Simulation summary

When CoLiCs₂C₆N₆ (Fm-3m) is calculated with hybrid DFT (HSE06), the lattice constant a is 10.53 Å.
We ran DFT (r2SCAN) on In₃Sc₂Ca (P4/mmm) and found that its lattice constant a is 3.638 Å and its lattice constant c is 10.96 Å.
We ran DFT (r2SCAN) on the S(At) defect in Ca₂SbAt (R-3m) (substituted fraction x = 1/7) and found that its lattice constant a is 4.598 Å, its lattice constant c is 22.70 Å, its mean distance from the doped site to its 6 nearest neighbours is 3.115 Å and its change in volume per atom is -4.666 %.
When the Al(Sn) defect (4-fold site) in tin monosulfide (Amm2) (4.17% Al substitution) is calculated with r²SCAN+rVV10, the lattice constant a is 3.928 Å, the lattice constant b is 9.362 Å, the lattice constant c is 8.320 Å, the mean distance from the doped site to its 4 nearest neighbours is 2.281 Å and the change in volume per atom is -0.534 %.
When the Cu(In) defect (11-fold site) in In₃Ni₂ (P-3m1) (substituted fraction x = 1/18) is calculated with DFT (r2SCAN), the lattice constant a is 4.366 Å, the lattice constant c is 5.250 Å, the mean distance from the doped site to its 11 nearest neighbours is 2.801 Å and the change in volume per atom is -1.509 %.
We ran DFT (r2SCAN) on the Ta(Zr) defect in SnNiPdZr (F-43m) (substituted fraction x = 1/8) and found that its lattice constant a is 6.438 Å, its mean distance from the doped site to its 8 nearest neighbours is 2.629 Å and its change in volume per atom is -0.371 %.
When La₂SbSe (R-3m) is calculated with DFT (r2SCAN), the lattice constant a is 4.497 Å, the lattice constant c is 21.82 Å, the density is 6.239 g/cm³, the mean distance to the nearest neighbour is 3.151 Å and the shortest distance between two atoms is 3.131 Å.
Experimentally, TlSmS2 (R-3m) has a = 4.13, c = 22.25 Å (alpha-NaFeO2 type). We ran DFT (PBEsol) on TlSmS₂ (R-3m) and found that its lattice constant a is 4.085 Å, its lattice constant c is 21.55 Å, its density is 6.700 g/cm³, its mean distance to the nearest neighbour is 2.877 Å and its shortest distance between two atoms is 2.778 Å.
When Si substituting for C (site 3 of 3) in Ti8C4O3 (C2/m) (1 in 8) is calculated with DFT (r2SCAN), the lattice constant a is 8.695 Å, the lattice constant b is 8.746 Å, the lattice constant c is 6.137 Å, the mean distance from the doped site to its 6 nearest neighbours is 2.327 Å and the change in volume per atom is 4.800 %.
When Ru₂MoSi (P4/mmm) is calculated with DFT (r2SCAN), the lattice constant a is 2.859 Å and the lattice constant c is 6.565 Å.
We ran DFT (r2SCAN) on the Be(Co) defect in FeSi-type cobalt monosilicide (substituted fraction x = 1/16) and found that its lattice constant a is 4.387 Å, its mean distance from the doped site to its 13 nearest neighbours is 2.508 Å and its change in volume per atom is 0.284 %.
We ran DFT (r2SCAN) on GaPt₄Si (P4/mmm) and found that its lattice constant a is 4.053 Å and its lattice constant c is 5.782 Å.
We ran DFT (r2SCAN) on InCu₂Se₂S (Cc) and found that its lattice constant a is 6.888 Å, its lattice constant b is 11.83 Å and its lattice constant c is 6.841 Å.
We ran DFT (r2SCAN) on the Co(Ni) defect in NiYP (P6₃/mmc) (substituted fraction x = 1/12) and found that its lattice constant a is 3.867 Å, its lattice constant c is 15.61 Å, its mean distance from the doped site to its 3 nearest neighbours is 2.219 Å and its change in volume per atom is -0.040 %.
We ran DFT (PBEsol) on the Os(Fe) defect in Co₇Fe₂Sc₃ (R-3m) (substituted fraction x = 1/6) and found that its lattice constant a is 4.781 Å, its lattice constant c is 23.21 Å, its mean distance from the doped site to its 6 nearest neighbours is 2.420 Å and its change in volume per atom is -0.308 %.
When TaLaSr₂O₆ (P2₁/c) is calculated with DFT (r2SCAN), the lattice constant a is 5.887 Å, the lattice constant b is 6.071 Å and the lattice constant c is 10.25 Å.